First-principles data

We ran VASP (PBEsol with hybrid band edges) on MoS2, doped with 10^19 cm⁻³ Nb, grown at 700 °C with anion share 0.6 and found that its log10 of the hole concentration in cm⁻³ is 17.83 and its supersaturation expressed as a chemical potential difference is -0.424 eV.
We ran HSE (33% exact exchange) defect energies in mass action on ZnTe with P impurities at 10^19.8 cm⁻³, grown at 1000 °C under conditions corresponding to 0.3 on a scale from anion-poor (0) to anion-rich (1) and found that its log10 of the hole concentration in cm⁻³ is 19.77 and its log10(compensating charge concentration [cm^-3]) is 18.38.
We ran VASP (PBEsol with hybrid band edges) on CuGaSe2:Be ([Be] = 10^19.3 cm⁻³, growth temperature 925 °C, anion share 1, Cu share 1) and found that its log10 of the hole concentration in cm⁻³ is 18.53, its log10(compensating charge concentration [cm^-3]) is 20.5 and its supersaturation expressed as a chemical potential difference is -0.413 eV.
When aluminum-doped 4H-SiC with a doping concentration of 10^18.9 cm⁻³, grown at 1900 °C, an anion share of 1 and a hydrogen pressure of 10^−1 bar is calculated with HSE06 defect energies in mass action (remark: hydrogen from H2 or its compound with the anion, whichever gives it the lower chemical potential), the log10 of the hole concentration in cm⁻³ is 17.74, the log10(compensating charge concentration [cm^-3]) is 14.14 and the supersaturation expressed as a chemical potential difference is -0.838 eV.
When cubic BN doped with beryllium to a concentration of 10^19.2 cm⁻³ and annealed at 575 °C after growth at 1400 °C, anion share 1 and a hydrogen pressure of 10^−3.5 bar is calculated with VASP (PBEsol) (remark: hydrogen from H2 or its compound with the anion, whichever gives it the lower chemical potential), the log10 of the hole concentration in cm⁻³ is 18.57, the acceptor level measured from the valence-band edge is 0.174 eV and the supersaturation expressed as a chemical potential difference is -0.155 eV.
We ran HSE (25% exact exchange in Si, 33% in Ge) defect energies with mass action on Ge_(1−x)Si_x (x = 10%) doped with 10^20.47 cm⁻³ Ga and grown at 400 °C and found that its log10 of the hole concentration in cm⁻³ is 20.47 and its log10 dopant solubility [cm^-3] is 20.08.
When a solid solution of 20 mol% CuBr in CuI, Na-doped at a level of 10^17.3 cm⁻³, after growth at 350 °C with anion share 0.4 is calculated with VASP (PBEsol with hybrid band edges), the log10 of the hole concentration in cm⁻³ is 18.20 and the log10(compensating charge concentration [cm^-3]) is 18.69.
When InSe with Mg impurities at 10^16.65 cm⁻³, grown at 600 °C under conditions corresponding to 0.8 on a scale from anion-poor (0) to anion-rich (1) is calculated with VASP (PBEsol with hybrid band edges), the log10 of the hole concentration in cm⁻³ is 1.138.
We ran our DFT code (r²SCAN) on Ge_(1−x)Si_x (x = 50%) doped with 10^20 cm⁻³ Ga and grown at 700 °C and found that its log10 of the hole concentration in cm⁻³ is 20.00, its log10 dopant solubility [cm^-3] is 20.49 and its supersaturation expressed as a chemical potential difference is -0.234 eV.
When SnS with Na impurities at 10^19.48 cm⁻³, grown at 300 °C under conditions corresponding to 1 on a scale from anion-poor (0) to anion-rich (1) is calculated with VASP (PBEsol), the log10 of the hole concentration in cm⁻³ is 19.49, the acceptor level measured from the valence-band edge is 0.00140 eV, the log10 dopant solubility [cm^-3] is 20.09 and the supersaturation expressed as a chemical potential difference is -0.175 eV.
When GaAs with Mg impurities at 10^18.3 cm⁻³, grown at 800 °C under conditions corresponding to 0.94 on a scale from anion-poor (0) to anion-rich (1) is calculated with HSE (33% exact exchange) defect energies in mass action, the log10 of the hole concentration in cm⁻³ is 18.28 and the log10(compensating charge concentration [cm^-3]) is 16.88.
We ran our DFT code (r²SCAN) on GaP doped to 10^20.7 cm⁻³ with zinc, grown at 1000 °C in 10^−1 bar of hydrogen with the anion chemical potential a fraction 0.7 of the way from the anion-poor to the anion-rich limit, and subsequently annealed at 475 °C and found that its log10 of the hole concentration in cm⁻³ is 20.66, its log10(compensating charge concentration [cm^-3]) is 19.23 and its supersaturation expressed as a chemical potential difference is 0.269 eV.